DFT results

| formula | symmetry | case | method | result | lab value |
|---|---|---|---|---|---|
| Be5Fe | F-43m | -1.5% uniaxial strain along [001] | DFT-LDA | energy difference ΔE with respect to the unstrained lattice 1.489 meV atom⁻¹; stress along the uniaxial loading direction (positive for tension) -3.801 GPa | - |
| hexagonal La2O3 | - | +2% uniaxial deformation along [11-20], cell otherwise fixed | PBE0@PBE | calculated minimum vertical band gap 6.581 eV | La2O3 (C-form, Ia-3): optical gap = 5.6 eV (film, onset of strong absorption, UV absorption edge) |